Simulation summary

HfMoSe3Te (space group P3m1), +2% biaxial strain in the (0001) plane / rev-vdW-DF2 / strain perpendicular to the (0001) plane -1.017 %
Cs2TlFeF6 (space group Fm-3m, No. 225) / PBEsol / net magnetic moment μ 0.50 μB per atom